{"compound": "pristine Ru(0001)", "system": "reaction Hf(NMe2)4 → C8H23HfN4* + H* (by C-H scission; Hf(NMe2)4 = tetrakis(dimethylamido)hafnium) at a full inhibitor layer of p-toluidine (bound by toluidine → C7H8N* + ½ H2; 1.9 per nm²), less one molecule per cell,, lateral cell area 1.57 nm², under 10 Pa of gas", "method": "transition-state theory on r2SCAN+rVV10", "remark": "not checked against measurements; with estimated vibrations", "Arrhenius activation energy of the reaction from the adsorbed state at 250 °C [eV]": 0.28, "log10(ν / s⁻¹) of the reaction out of the adsorbed state at 250 °C": 13.1, "log10(k/s⁻¹) from the adsorbed state at 250 °C": 10.4, "lg(k_rev/s⁻¹), T = 250 °C": 5.2, "log10 of the fraction of impinging molecules that react at 250 °C": 0.0}
{"compound": "bare noncrystalline HfO2", "system": "reaction Mo(CO)6 → MoC6O6* (in which its C bonds to the surface's O), in-plane cell area 1.19 nm²", "method": "HSE06-D3(BJ)//r2SCAN+rVV10", "remark": "not checked against measurements; one patch of a glass that a learned potential made", "final-state energy with products adsorbed, relative to reactants at infinite separation [eV]": -1.46}
{"compound": "bare Cu(111)", "system": "reaction [C12H28NSi]* + HfCp(NMe2)3 → NMe2* + [C12H28NSi]Hf(C5H5)(NMe2)2* (HfCp(NMe2)3 = (cyclopentadienyl)tris(dimethylamido)hafnium) at a full inhibitor layer of (dimethylamino)dimethyl(octyl)silane (bound by SiMe2(nOct)(NMe2) → SiC12H28N* + ½ H2; 1.3 per nm²), 1.48 nm² cell, gas at 10 Pa", "method": "transition-state theory on rev-vdW-DF2//r2SCAN+rVV10", "remark": "not checked against measurements; with estimated vibrations", "log10(k/s⁻¹) from the adsorbed state at 250 °C": -11.6}
{"compound": "pristine Pt(111)", "system": "tetrakis(dimethylamido)hafnium adsorbed on a full inhibitor layer of acetic acid (bound by AcOH → C2H3O2* + ½ H2; 7.2 per nm²), less one molecule per cell,, in-plane cell area 1.67 nm²", "method": "optB88-vdW//r2SCAN+rVV10", "remark": "not checked against measurements; the inhibitors move aside, over an unknown barrier", "E_ads of the molecule (negative = bound) [eV]": -1.54}
{"compound": "bare TiN(100) surface", "system": "reaction [C7H8N]* + MoCl5 → Cl* + [C7H8N]MoCl4* at a full inhibitor layer of p-toluidine (bound by toluidine → C7H8N* + ½ H2; 5.6 per nm²), less one molecule per cell,, lateral cell area 1.78 nm², under 10 Pa of gas", "method": "transition-state theory on r2SCAN+rVV10", "remark": "not checked against measurements; each molecule is taken to wait as the bound ion; from a constrained structure, not a true saddle; in the adsorbed product the ligand only bridges to the surface; the top may be a constrained point on the way into the layer; the top of the way in, as none of the reaction's own was located; with estimated vibrations", "lg(k_rev/s⁻¹), T = 400 °C": 1.8}
{"compound": "pristine W(110)", "system": "TaCl5 adsorbed on a full inhibitor layer of aniline (bound by aniline → C6H6N* + ½ H2; 2.7 per nm²), less one molecule per cell,, lateral cell area 1.48 nm², under 10 Pa of gas", "method": "transition-state theory on optB88-vdW//r2SCAN+rVV10", "remark": "not checked against measurements; with estimated vibrations", "common logarithm of the fraction of sites occupied by the intact molecule at equilibrium at 400 °C, disregarding reactions": 0.0}
{"compound": "amorphous SiO2 film surface with an areal OH density of 4.1/nm²", "system": "tricarbonyl(trimethylenemethane)ruthenium adsorbed on a full inhibitor layer of 1,3-diisopropylimidazol-2-ylidene (bound by IiPr + H* → C9H17N2*; 0.7 per nm²), lateral cell area 1.45 nm², under 10 Pa of gas", "method": "transition-state theory on ωB97M-V//r2SCAN+rVV10", "remark": "not checked against measurements; one patch of a glass that a learned potential made; the slab has a lower form; with estimated vibrations", "common logarithm of the fraction of sites occupied by the intact molecule at equilibrium at 250 °C, disregarding reactions": -7.6}
{"compound": "amorphous-like RuO2 layer on Ru(0001) with 3.8 surface OH per nm² (modelling Ru's native oxide)", "system": "reaction C2H3O2* → CH3* + CO2 at a full inhibitor layer of acetic acid (bound by AcOH + OH* → C2H3O2* + H2O; 3.8 per nm²), in-plane cell area 1.57 nm²", "method": "transition-state theory on r2SCAN+rVV10", "remark": "this method missed its lab check on layers' densities and losses; a higher saddle may lie on the way; a structure isn't fully relaxed; its electronic state is in doubt; one patch of a glass that a learned potential made", "Arrhenius activation energy of the forward reaction at 250 °C [eV]": 2.22, "log₁₀(Af/s⁻¹) at 250 °C": 13.6, "log10 of the first-order rate constant of the forward reaction in s⁻¹ at 250 °C": -7.7, "lg(k_rev/s⁻¹), T = 250 °C": 4.0}
{"compound": "native W oxide modelled as amorphous WO3 at an OH density of 4.1 nm⁻², after the reaction O-H* + MoO2Br2 → O-MoO2Br* + HBr", "system": "reaction MoO2Br* + H2 → (MoO2Br·H2)* (with its H-H bond parted), in-plane cell area 1.46 nm²", "method": "rev-vdW-DF2//r2SCAN+rVV10", "remark": "not checked against measurements; one patch of a glass that a learned potential made; the path was followed in a higher electronic state", "final-state energy with products adsorbed, relative to reactants at infinite separation [eV]": 0.04}
{"compound": "bare Mo(110)", "system": "reaction [C4H9O3P]H* + MoF6 → [C4H9O3P]MoF5* + HF at a full inhibitor layer of butylphosphonic acid (bound by BuPO3H2 → PC4H10O3* + ½ H2; 5.9 per nm²), less one molecule per cell,, 1.54 nm² cell", "method": "r2SCAN+rVV10", "remark": "not checked against measurements; from a constrained structure, not a true saddle; the reference layer relaxed to a lower form; the top may be a constrained point on the way into the layer", "saddle-point energy relative to the isolated reactants [eV]": -1.08}
{"compound": "amorphous Si3N4 surface with 4.3 NH2 nm⁻² and 4.3 NH nm⁻²", "system": "reaction N-H* + HfCl4 → N-HfCl3* + HCl at a full inhibitor layer of phenol (bound by phenol → C6H5O* + H*; 1.7 per nm²), less one molecule per cell,, in-plane cell area 1.16 nm²", "method": "r2SCAN+rVV10", "remark": "not checked against measurements; its edge-sharing tetrahedra may be unusually reactive; one patch of a glass that a learned potential made; the slab has a lower form", "saddle-point energy relative to the isolated reactants [eV]": -1.65, "activation barrier from the adsorbed state [eV]": 0.35, "ΔETS = ETS(with inhibitor) − ETS(without inhibitor), best site on each surface [eV]": -0.36, "reaction energy between isolated reactants and isolated products [eV]": -0.81}
{"compound": "clean (001) surface of C54-type TiSi2", "system": "H2O adsorbed on a full inhibitor layer of acetic acid (bound by AcOH → C2H3O2* + H*; 3.2 per nm²), in-plane cell area 1.57 nm²", "method": "transition-state theory on optB88-vdW//r2SCAN+rVV10", "remark": "r2SCAN+rVV10 missed its lab check on layers' densities and losses; includes a rearrangement of the surface; the slab has a lower form", "molecular desorption activation energy from the local Arrhenius slope at 250 °C [eV]": 0.72, "base-10 logarithm of the rate constant for desorption of the intact molecule in s⁻¹ at 150 °C": 7.8, "base-10 logarithm of the rate constant for desorption of the intact molecule in s⁻¹ at 250 °C": 9.5, "base-10 logarithm of the rate constant for desorption of the intact molecule in s⁻¹ at 350 °C": 10.6, "base-10 logarithm of the rate constant for desorption of the intact molecule in s⁻¹ at 450 °C": 11.3}